First-principles data

OH-covered a-SiO2 with 4.1 OH nm⁻², reaction O-H* + O-NbF4* → (O)2NbF3* + HF (later ligand exchange; following O-H* + NbF5 → O-NbF4* + HF; the grafted Nb is bonded to one O and one OH of the surface), A = 1.45 nm² per surface cell by rev-vdW-DF2//r2SCAN+rVV10 (remark: r2SCAN+rVV10 missed its lab check on barriers; a lower path may exist; one patch of a glass that a learned potential made; the saddle may be that of another motion) => E_act 1.13 eV, reverse barrier from the adsorbed products 0.03 eV, effective energy barrier including the desorption step (largest climb from any state to any later state) 1.31 eV
hydrogen-terminated germanium (111) surface with a single hydrogen atom on every outermost germanium atom, ordered monolayer of the alkyne C8H6 (Ge-H* + R-C≡CH → Ge-CH=CHR*, R = phenyl), Γ = 3.61 molecules nm⁻², 2/cell by rev-vdW-DF2 (remark: not checked against measurements) => monolayer formation energy per molecule from the uncoated substrate and the vapor (negative values favorable) -2.24 eV, reaction energy per unit area relative to the uncoated surface and gas-phase molecules (negative = favorable) -8.1 eV/nm²